Computed values

Within r²SCAN, TiAl5TaRe2 (Cm) is found to have a mean atomic volume of 15.2 Å^3/atom.

HfSTe (P-6m2, #187) was studied in rev-vdW-DF2, where its mean atomic volume equals 25.3 Å^3/atom.

Within HSE06+D3, C2ZnN2 (I-42d) (at 4 GPa) is found to have a calculated Eg (direct) of 6.914 eV.

Within PBEsol+DMFT, Pd7Co (I4/mmm, #139) is found to have a maximum long-time d-shell magnetic moment in the paramagnetic phase of 1.917 μ_B and an instantaneous d-shell moment (maximum over sites) of 2.014 μ_B.

Within HSE06, Y3CaLi2S6 (C2/m, #12) is found to have a calculated Eg of 0.00 eV.

Within r²SCAN+rVV10, Nb5S2 (I4/mmm, #139) (remark: doubtful: it includes the strain energy of another functional's geometry) is found to have an enthalpy of formation of -0.67 eV atom⁻¹.

Within GGA-PBEsol, Al3Sb2As (Cmcm, #63) (+2.4% uniaxial deformation along [001]) is found to have an electronic DOS in a window of about ±0.4 eV centered on the Fermi energy of 0.379 states/eV per atom, a strain energy per atom of 3.494 meV per atom and a uniaxial normal stress (compression negative) of 1.941 GPa.

Mn2YbLiP2 (P-3m1, #164) was studied in r²SCAN (remark: not the ground state; doubtful), where its enthalpy of formation equals -0.61 eV atom⁻¹.